Computed values

[rev-vdW-DF2] substitutional Pt on the Mo site in freestanding 2H-MoS2 monolayer: most stable charge with Fermi level in mid gap = 0.00 e
[HSE] substitutional nitrogen on the selenium sublattice of a suspended 2H-WSe2 monolayer at 2% compressive biaxial strain: most stable charge with Fermi level in mid gap = -1 e, highest stable charge = 0.00 e, lowest stable charge = -1 e
[HSE] substitutional In on the S site in freestanding 2H-WS2 monolayer: most stable charge with Fermi level in mid gap = 0.00 e, highest stable charge = 1 e, lowest stable charge = -1 e